AgMoBr<sub>6</sub> [R-3] was studied in HSE (remark: In HSE06's run a moment on Mo fell from 1.90 to 1.03 μB. In many like cases that we examined, a state that kept its moment lay lower in HSE06, so this gap may be a higher state's, and far off), where its max. abs. magnetic moment per Mo atom (within atomic spheres) equals 1.03 μB.

Within HSE, CaAg<sub>2</sub>MnBr<sub>6</sub> [R-3] is found to have a max. abs. magnetic moment per Mn atom (within atomic spheres) of 4.58 μB.